Calculated properties

Cr5Si3 (I4/mcm), double counting: fixed, kelvin: 600 | r2SCAN+DMFT at 600 K with a fixed double counting, paramagnetic | charge gap of the paramagnetic DMFT solution: 0.0 eV [expt.: Cr5Si3 (I4/mcm): band gap = 0 eV (metallic, no gap)]
IrPdPt (P4/nmm), double counting: fixed, kelvin: 600 | r2SCAN+DMFT at 600 K with a fixed double counting, paramagnetic | charge gap of the paramagnetic DMFT solution: 0.0 eV | DMFT mass enhancement: 1.02 | coefficient of the T-linear electronic heat capacity per formula unit in DMFT: 6.1 mJ/(mol K²) | largest long-lived local moment along one axis in paramagnetic DMFT: 0.04 μ_B | largest DMFT instantaneous local moment m_inst along the spin quantisation axis: 0.64 μ_B